Simulation summary

Compound & System & Functional & Remark & F 1s XPS binding energy referred to the vacuum level of the surface before adsorption and calibrated to a single measured peak [eV] \\
\hline
α-cristobalite SiO$_2$(101) with a surface Si–CH$_3$ density of 4.9 nm⁻² & F atom (in C4F6; bonded to C; F-C 1.37 Å; one of 3 alike) of reacted hexafluorobutadiene (turned into C5H3F6 (with CH3 from the slab, on Si)), surface coverage 0.61 nm⁻² & r2SCAN ΔSCF on r2SCAN+rVV10 geometries & its lab check passed, but had no case like this; other products may be lower & 692.05 \\
clean monoclinic HfO$_2$($\bar{1}$11) surface & F atom (in C4F5; bonded to C; F-C 1.30 Å; one of 2 alike) of reacted hexafluorobutadiene (split into C4F5 (on Hf and O) and F (on Hf)), surface coverage 0.76 nm⁻² & PBEsol ΔSCF on r2SCAN+rVV10 geometries & its lab check passed, but had no case like this; other products may be lower & 693.64 \\